| formula | case | theory | remark | result |
|---|---|---|---|---|
| bare Cu(111) | reaction Ru(EtCp)2 → C14H17Ru* + H* (by C-H scission; Ru(EtCp)2 = bis(ethylcyclopentadienyl)ruthenium) at a full inhibitor layer of 1-hexyne (bound by BuCCH → C6H9* + ½ H2; 6.1 per nm²), less one molecule per cell,, 1.48 nm² cell, gas at 10 Pa | transition-state theory on rev-vdW-DF2//r2SCAN+rVV10 | not checked against measurements; assumes that the H is carried off; the inhibitors move aside, over an unknown barrier; with estimated vibrations | log10 of the net rate per site in s⁻¹, ignoring competing reactions (150 °C) -23.3; log10 of the net rate per site in s⁻¹, ignoring competing reactions (250 °C) -19.0; log10 of the net rate per site in s⁻¹, ignoring competing reactions (350 °C) -16.0 |
| a-SiO2 (4.1 OH/nm²) | reaction O-H* + butanal → O-(butanal·H)*, 1.45 nm² cell, gas at 10 Pa | transition-state theory on HSE06-D3(BJ)//r2SCAN+rVV10 | r2SCAN+rVV10 missed its lab check on sticking probabilities; one patch of a glass that a learned potential made; the product can fall back, so it assumes a further step that takes 1 s; the slab has a lower form | log10 of the net rate per site in s⁻¹, ignoring competing reactions (150 °C) -6.7; log10 of the net rate per site in s⁻¹, ignoring competing reactions (250 °C) -8.0; log10 of the net rate per site in s⁻¹, ignoring competing reactions (350 °C) -9.1; log10 of the net rate per site in s⁻¹, ignoring competing reactions (450 °C) -9.8 |
| pristine (100) surface of TiN | reaction RuO4 → RuO3* + O* at a full inhibitor layer of benzotriazole (bound by benzotriazole → C6H4N3* + ½ H2; 5.0 per nm²), less one molecule per cell,, 1.78 nm² cell, gas at 10 Pa | transition-state theory on rev-vdW-DF2//r2SCAN+rVV10 | not checked against measurements; from a constrained structure, not a true saddle; the adsorbed precursor is ionized, so this holds only at about one per cell; the rate leaves out the wait in a deeper state, so may be far too fast; the top may be a constrained point on the way into the layer; with estimated vibrations | log10 of the net rate per site in s⁻¹, ignoring competing reactions (150 °C) -6.8; log10 of the net rate per site in s⁻¹, ignoring competing reactions (250 °C) -5.4; log10 of the net rate per site in s⁻¹, ignoring competing reactions (350 °C) -4.4 |
| clean (0001) facet of Ru | reaction HfCp(NMe2)3 → C11H22HfN3* + H* (by C-H scission; HfCp(NMe2)3 = (cyclopentadienyl)tris(dimethylamido)hafnium) at a full inhibitor layer of butylamine (bound by BuNH2 → C4H10N* + ½ H2; 2.5 per nm²), 1.57 nm² cell, gas at 10 Pa | transition-state theory on rev-vdW-DF2//r2SCAN+rVV10 | not checked against measurements; assumes that the H is carried off; the inhibitors move aside, over an unknown barrier; with estimated vibrations | log10 of the net rate per site in s⁻¹, ignoring competing reactions (150 °C) -12.7; log10 of the net rate per site in s⁻¹, ignoring competing reactions (250 °C) -11.6; log10 of the net rate per site in s⁻¹, ignoring competing reactions (350 °C) -10.9 |
| a-Si3N4 surface bearing 4.3 NH2 groups and 4.3 NH groups per nm² | reaction N-H* + SiMe2(nBu)(NMe2) → N-SiMe2(nBu)* + HNMe2 (SiMe2(nBu)(NMe2) = butyl(dimethylamino)dimethylsilane), 2.33 nm² cell, gas at 10 Pa | transition-state theory on HSE06-D3(BJ)//r2SCAN+rVV10 | r2SCAN+rVV10 missed its lab check on sticking probabilities; its edge-sharing tetrahedra may be unusually reactive; one patch of a glass that a learned potential made; the slab has a lower form | log10 of the net rate per site in s⁻¹, ignoring competing reactions (150 °C) -10.0; log10 of the net rate per site in s⁻¹, ignoring competing reactions (250 °C) -8.8; log10 of the net rate per site in s⁻¹, ignoring competing reactions (350 °C) -8.0; log10 of the net rate per site in s⁻¹, ignoring competing reactions (450 °C) -7.4 |
| bare W(110) | reaction [C2H3O2]* + HfCl4 → Cl* + [C2H3O2]HfCl3* at a full inhibitor layer of acetic acid (bound by AcOH → C2H3O2* + ½ H2; 7.4 per nm²), 1.48 nm² cell, gas at 10 Pa | transition-state theory on optB88-vdW//r2SCAN+rVV10 | not checked against measurements; a chelated product may be lower; an unconfirmed saddle; with estimated vibrations | log10 of the net rate per site in s⁻¹, ignoring competing reactions (150 °C) -25.6; log10 of the net rate per site in s⁻¹, ignoring competing reactions (250 °C) -21.0; log10 of the net rate per site in s⁻¹, ignoring competing reactions (350 °C) -17.8 |
| disordered RuO2 adlayer on Ru(0001) with surface OH coverage of 3.8 per nm² (model of native RuOx on Ru) | reaction Ru(tmm)(CO)3 → Ru(tmm)(CO)2* + CO* (and then CO leaves to the gas; Ru(tmm)(CO)3 = tricarbonyl(trimethylenemethane)ruthenium), 1.57 nm² cell, gas at 10 Pa | transition-state theory on r2SCAN+rVV10 | this method missed its lab check on sticking probabilities; an upper limit; includes a change of the surface's moments; one patch of a glass that a learned potential made; the adsorbed molecule has a nearly broken bond | log10 of the net rate per site in s⁻¹, ignoring competing reactions (150 °C) -6.2; log10 of the net rate per site in s⁻¹, ignoring competing reactions (250 °C) -4.8; log10 of the net rate per site in s⁻¹, ignoring competing reactions (350 °C) -4.0; log10 of the net rate per site in s⁻¹, ignoring competing reactions (450 °C) -3.6 |
| amorphous Al2O3 with 7.2 OH per nm² | reaction O-H* + Hf(NMe2)4 → O-Hf(NMe2)3* + HNMe2 (Hf(NMe2)4 = tetrakis(dimethylamido)hafnium) at a full inhibitor layer of aniline (bound by aniline + OH* → C6H6N* + H2O; 4.5 per nm²), less one molecule per cell,, 1.11 nm² cell, gas at 10 Pa | transition-state theory on rev-vdW-DF2//r2SCAN+rVV10 | not checked against measurements; from a constrained structure, not a true saddle; one patch of a glass that a learned potential made; the final products' energy is unknown; the slab has a lower form; with estimated vibrations | log10 of the net rate per site in s⁻¹, ignoring competing reactions (150 °C) -55.8; log10 of the net rate per site in s⁻¹, ignoring competing reactions (250 °C) -46.3; log10 of the net rate per site in s⁻¹, ignoring competing reactions (350 °C) -39.9 |
| a-HfO2 (6.7 OH/nm²) | reaction O-H* + HfCp(OMe)3 → O-Hf(OMe)3* + CpH (HfCp(OMe)3 = (cyclopentadienyl)trimethoxohafnium) at a full inhibitor layer of bis(dimethylamino)dimethylsilane (bound by SiMe2(NMe2)2 + H* → SiC4H12N* + C2H7N; 1.7 per nm²), less one molecule per cell,, 1.19 nm² cell, gas at 10 Pa | transition-state theory on optB88-vdW//r2SCAN+rVV10 | not checked against measurements; a higher saddle may lie on the way; one patch of a glass that a learned potential made; with estimated vibrations | log10 of the net rate per site in s⁻¹, ignoring competing reactions (150 °C) 1.4; log10 of the net rate per site in s⁻¹, ignoring competing reactions (250 °C) 2.3; log10 of the net rate per site in s⁻¹, ignoring competing reactions (350 °C) 0.8 |
| clean (110) facet of Mo | reaction Ru(EtCp)2 → Ru(EtCp)* + EtCp* (Ru(EtCp)2 = bis(ethylcyclopentadienyl)ruthenium) at a full inhibitor layer of 3-hexyne (bound by hexyne → C6H9* + ½ H2; 3.3 per nm²), 1.54 nm² cell, gas at 10 Pa | transition-state theory on optB88-vdW//r2SCAN+rVV10 | not checked against measurements; from a constrained structure, not a true saddle; the final products' energy is unknown; the inhibitors move aside, over an unknown barrier; with estimated vibrations | log10 of the net rate per site in s⁻¹, ignoring competing reactions (150 °C) -64.4; log10 of the net rate per site in s⁻¹, ignoring competing reactions (250 °C) -52.4; log10 of the net rate per site in s⁻¹, ignoring competing reactions (350 °C) -44.2 |